{"compound": "KC2O2N7", "space_group": "No. 14", "method": "DFT (r2SCAN)", "N 2p PDOS per atom integrated over occupied states": 3.1, "N 2p-band center vs. VBM (occupied states) [eV]": -4.81}
{"compound": "Hf2ON2", "space_group": "No. 1", "method": "DFT (r2SCAN)", "Hf 5d PDOS per atom integrated over occupied states": 1.9, "Hf 5d-band center vs. VBM (occupied states) [eV]": -3.43, "O 2p PDOS per atom integrated over occupied states": 5.0, "O 2p-band center vs. VBM (occupied states) [eV]": -4.27, "N 2p PDOS per atom integrated over occupied states": 4.2, "N 2p-band center vs. VBM (occupied states) [eV]": -2.26}